Simulation summary

We ran r2SCAN+rVV10 on the etch step (*O)2SiF(OH) + HCl(g) → (*O)SiClF(OH) + *OH (HCl breaking the Si-O back bond) on OH-covered SiO2 (0001) surface (α-quartz model) with 9.7 silanediol-type hydroxyls per nm², counted as OH (1.44 nm² cell) (remark: this method missed its lab check on barriers; a higher saddle may lie on the way; the saddle covers only part of the step) and found that its activation energy from the adsorbed state is 1.70 eV, its TS energy relative to separated reactants is 1.39 eV, its E_a,rev is 0.66 eV and its E_a,overall (largest rise from any state to a later one) is 1.70 eV. When the etch step (*Si)SiH2F → *SiF + SiH2(g) (SiH2 leaving) on Si(111), with one H on each top Si atom (1.15 nm² cell) is calculated with ωB97M-V//r2SCAN+rVV10 with a CCSD(T) cluster correction (remark: r2SCAN+rVV10 missed its lab check on barriers; the products lie above the transition state; the saddle covers only part of the step), the ΔE‡ is 2.64 eV.